Calculated properties

- the reaction SiHCl3* → SiCl3* + H* on Co/Si-terminated CoSi(100) precovered with 1.9 (EtCp) per nm², 1.56 nm² cell: rev-vdW-DF2 (remark: this method missed its lab check on clean surfaces' barriers; any barrier to entering the layer is left out) apparent activation barrier, referenced to the gas-phase reactant -0.15 eV
- reaction Ru(acac)3* → Ru(CH₃C(O)CHC(CH₂)O)(acac)2* + H* on Ru(0001) precovered with 5.0 CH₃ per nm², 1.59 nm² cell, acac: acetylacetonate: r2SCAN+rVV10//rev-vdW-DF2 (remark: the same calculation in rev-vdW-DF2 missed its lab check on clean surfaces' barriers; any barrier to entering the layer is left out) apparent activation barrier, referenced to the gas-phase reactant -1.44 eV
- zinc-blende GaSb [F-43m], Cu on Ga's site, net spin 1 μB at charge -1 and 0 μB at charge -2: HSE (remark: depends on the cell's size) double acceptor level (-/2-) above E_v 0.23 eV, double acceptor level (-/2-) below E_c 0.53 eV
- diamond cubic silicon, substitutional Bi next to F in an interstitial position (Bi_Si–Fᵢ), total magnetic moment 0 μB for q = +2 and 1 μB for q = +1: r²SCAN (remark: one charge is never the lowest (negative U); the pair isn't bound at some charges; such energies were too low in their lab check) vertical photoionization energy for electron emission from charge state +1 0.40 eV, photon energy of vertical emission on hole capture at charge +1, if radiative 0.38 eV
- hydroxylated (-111)-oriented monoclinic HfO₂ surface with 2.3 × 10¹⁴ terminal and 2.3 × 10¹⁴ bridging OH per cm², band of the Hf-O stretch of O bonded to Hf and Mo (mixed with the skeletal bend at Mo bonded to four F and three O; symmetric Mo-F stretch of F bonded to Hf and Mo; one mode per cell) at the reacting site after the step O-MoF5* + H2O → O-MoF4(OH)* + HF (earlier: MoF6 binds at O-H and loses F as HF), 1.3 nm² surface cell: r2SCAN+rVV10 (remark: not checked against measurements; other bonds also changed, which the equation doesn't show; the product may have lower forms; less sure, as it couples to atoms that were held) out-of-plane IR intensity per cell 25 km/mol
- substitutional As on the W site in freestanding 2H-WSe₂ monolayer: r2SCAN+rVV10 (remark: not checked against measurements) formation energy when neutral (from solid As and bcc W) 4.44 eV
- cubic diamond (carbon), substitutional Au (Au_C), charge +1, spin 1, about C3v symmetry, nucleus: Au with 7 C at 1.90 to 2.52 Å, part of the defect and with the most spin: HSE (remark: transition-metal guests' couplings missed their lab check; the orbital term is left out, and may be large) smallest-magnitude principal value of the ¹⁹⁷Au hyperfine tensor -44.4 MHz, middle-magnitude ¹⁹⁷Au hyperfine A-tensor eigenvalue -44.4 MHz, A(¹⁹⁷Au) principal value (largest in magnitude) -110 MHz, ¹⁹⁷Au isotropic hyperfine coupling from core spin polarization -10.1 MHz
- a 6-layer stack of WS2 in AbA BcB AbA CaC BcB CaC stacking, sites lettered from the bottom, anions in capitals: rev-vdW-DF2 with spin-orbit coupling (remark: not checked against measurements) VB edge position at Γ relative to E_vac on the upper side -5.280 eV, VBM weight on layer 1 from the bottom 10 %, VBM weight on layer 2 from the bottom 40 %, VBM weight on layer 3 from the bottom 34 %, VBM weight on layer 4 from the bottom 12 %, VBM weight on layer 5 from the bottom 2 %
- formation of MoI₂* and NH₃* from Mo(NH₃)I₂* on the Mo/N-terminated (001) facet of β-phase Mo₂N: harmonic transition-state theory on RPBE//rev-vdW-DF2 (remark: the program warned about an electronic state; the barrier may be far too high, as the path may not begin at the reactant's lowest pose) log10 of the reverse rate constant in s⁻¹ at 300 °C, per site at unit coverages 7.1
- amorphous oxide with a metal composition of In:Ga:Zn = 2:3:1, O atom (neighbours Ga at 1.95 Å (which has 5 O), In at 2.18 Å (6 O), In at 2.18 Å (6 O), In at 2.32 Å (5 O)), pristine, quenched model 4: LAK ΔSCF on r2SCAN geometries (remark: not checked against measurements; a learned potential made the glass) O 1s chemical shift in binding energy, referenced to the average of all O sites in the defect-free film -0.54 eV
- cubic yttrium oxide, F substituting for O next to N substituting for O (F_O–N_O), spin-1/2 center with charge +1 and roughly C1 symmetry: DD-PBE0 on HSE06 geometries net spin magnetization summed over all F sites 0.00 electrons, net spin magnetization summed over all N sites 0.87 electrons, net spin magnetization summed over all O sites 0.10 electrons, net spin magnetization summed over all Y sites 0.03 electrons
- thermal ALD of W on W(110) from WCl5, then CH3CH2I, then H2, doses: 10 Pa for 2 s then 100 Pa for 10 s then 100 Pa for 10 s, with 5 s purges: a mean-field microkinetic model on rev-vdW-DF2 (worse than guessing on published processes) (remark: this model missed its lab check; depends on steps whose barriers are unknown; by-products leave only because the model's crowding weakens their binding; self-limited growth, with solid WC favoured; not yet steady) net growth per cycle (GPC) of W at 400 °C 0.33 atoms/nm²
- aqueous conversion of [Co(C2H4NO2)(OH)(H2O)3]⁺ (octahedral, singlet, ligand bound by 1 amine N and 1 carboxyl O) to [Co(C2H4NO2)(OH)(H2O)3]⁺ (octahedral, quintet, ligand bound by 1 amine N and 1 carboxyl O), ligand, in any protonation state: glycinate: r2SCAN-D4/SMD//B3LYP-D4 with no outer waters (remark: not checked against measurements) standard Gibbs energy change at 25 °C 31.8 kJ mol⁻¹
- the gas-phase dissociation Cu(acac)(PMe3)⁺ → Cu(acac) + PMe3⁺, acac: acetylacetonato: ωB97M-V//ωB97X-D3(BJ) (remark: not checked against measurements; the double hybrid and the other functionals disagree) ΔE_diss(0 K) 2.90 eV
- wurtzite ZnO [P63mc], Sb on Zn's site, charge +2, 1 unpaired electron, no free-carrier scattering, 1e20 defects/cm³, averaged over directions: PBEsol (partly with r2SCAN force constants) + T-matrix and Boltzmann transport (remark: the same calculation in r2SCAN missed its lab check on dopants that give free carriers; leaves out scattering by the defect's spin or reorientation) lattice thermal conductivity at 300 K with defect scattering from the mass difference only 38.5 W m-1 K-1
- bilayer of H-WSTe (Te-W-S from the bottom) on H-WSTe (S-W-Te from the bottom) in AbA BcB stacking, stacking sequence read from the bottom up, capital letters denote anions: HSE06 on r2SCAN+rVV10 geometries (remark: not checked against measurements) splitting between the two highest valence bands at K 34 meV, difference in mean electrostatic potential at the atomic sites (upper layer minus lower) -14.6 mV
- (103)[010] symmetric tilt grain boundary in C11b MoSi2, 0 K tensile test along the GB normal without lateral cell relaxation, 450 eV cutoff, 36-site bicrystal with a minimum width of 3.2 Å and a boundary every 12 Å: GGA-PBEsol (remark: not checked against measurements; usually a few % past an instability) ideal tensile strength (maximum normal stress) 34.3 GPa
- amorphous oxide with a metal composition of In:Ga:Zn = 1:4:1, In atom (bonded to 6 O; 4.00 Å from the defect) at an O vacancy holding two H (charge +2; as one H on metal and a hydroxyl; the missing O was bonded to 2 Ga and 1 Zn; nearest metals Ga at 1.8 Å, Ga at 1.9 Å, Zn at 2.6 Å, Ga at 2.9 Å and Ga at 3.7 Å): r²SCAN (remark: not checked against measurements; a learned potential made the glass; without the cell's charged background, about 0.2 eV higher per unit of positive charge; with the core hole its sign may differ) initial-state ΔBE(In 1s) vs. the In mean in the defect-free film 0.76 eV, initial-state In 1s core-level binding energy shift relative to the same atom in the defect-free structure 0.43 eV
- Si₄₀C₄₄H₆₀ model of a-SiC:H at 42 at% H, reaction Si-H + CH3OH → Si-OCH3 + H2 of one molecule with one Si-H bond, typical Si–H bond of 1.48 Å, attacked Si: 1 H, 1 C, 2 Si, leaving H: 1 Si: transition-state theory on r2SCAN+rVV10 (remark: not checked against measurements; the glass is a bond-switching model; may be several orders of magnitude too high; no tunnelling or back reaction) base-10 logarithm of the unimolecular rate constant in s⁻¹ for reaction of the pre-reactive complex at 25 °C -26.9, log10 per-bond rate (s⁻¹, equilibrated with 1 bar of gas, 25 °C) -38.6
- rutile GeO2 [P42/mnm], N on O's site next to N on O's site, charge +1, spin 1/2, about C1 symmetry, nucleus: N with 1 N at 1.44 Å and 2 Ge at 1.92 to 1.93 Å, part of the defect and with the most spin: HSE (remark: this charge is never the stable one) ¹⁴N A-tensor eigenvalue of smallest magnitude 0.59 MHz, ¹⁴N principal hyperfine coupling constant (middle by magnitude) 2.01 MHz, A(¹⁴N) principal value (largest in magnitude) 113 MHz, core spin-polarisation contribution to the ¹⁴N Fermi contact term -37.9 MHz
- reconstructed amorphous SiO₂ with OH, plus 4.1 HF per nm², recoil ejection of SiF2(OH) from the surface, 15.33 eV of recoil energy imparted along the outward normal to the entire SiF₂(OH) moiety, attached via 1 Si–O bond with its Si lying 2.76 Å beneath the topmost atom, 1.45 nm² simulation cell, 0 K, single run: r2SCAN molecular dynamics (remark: a learned potential made the glass) local moment μ(SiF₂(OH)) (within atomic spheres, t = 131.8 fs) 0.27 Bohr magnetons, local moment μ(SiF₂(OH)) (within atomic spheres, t = 200.8 fs) 0.46 Bohr magnetons, local moment μ(SiF₂(OH)) (within atomic spheres, t = 271.3 fs) 0.47 Bohr magnetons, local moment μ(SiF₂(OH)) (within atomic spheres, t = 343.3 fs) 0.42 Bohr magnetons, local moment μ(SiF₂(OH)) (within atomic spheres, t = 418.3 fs) 0.46 Bohr magnetons, local moment μ(SiF₂(OH)) (within atomic spheres, t = 494.8 fs) 0.48 Bohr magnetons
- HfZrO4 [Pc], Al on Hf's site next to La on Zr's site, polar orthorhombic phase, Hf and Zr in alternate (001) planes, charge -1, spin 1/2, about C1 symmetry, nucleus: Al with 5 O at 1.84 to 1.98 Å, part of the defect, 1.87 Å from the atom with the most spin: HSE (remark: this charge is never the stable one; the isotropic part lacks core polarization) smallest-magnitude principal component of A(²⁷Al) -8.36 MHz, aluminum-27 A-tensor principal value ranked second by magnitude -11.1 MHz, largest-magnitude principal value of the ²⁷Al hyperfine tensor -11.6 MHz
- bare (110)-oriented NiAl surface, ordered monolayer of the phosphonic acid C10H6F17O3P (R-PO(OH)2 → RPO3H* + ½ H2, R = 1H,1H,2H,2H-perfluorodecyl): r2SCAN+rVV10 on rev-vdW-DF2 geometries (remark: not checked against measurements; a small difference, which magnifies errors) energy change per molecule added on taking the packing density from 2.47 to 2.89 per nm² (negative if energy is released) -3.6 eV, energy change per molecule added on taking the packing density from 2.89 to 3.46 per nm² (negative if energy is released) -2.9 eV
- TiSi₂ (titanium disilicide) [Cmcm, No. 63], C49 (a < c < b), (001)/[100] shear system, other stresses relaxed: r²SCAN (remark: past the first instability in r2SCAN) strain perpendicular to the slip plane at a shear strain of 17.5% 3.9 %, strain perpendicular to the slip plane at a shear strain of 21% 5.9 %, strain perpendicular to the slip plane at a shear strain of 24.5% 7.9 %, strain perpendicular to the slip plane at a shear strain of 28% 9.8 %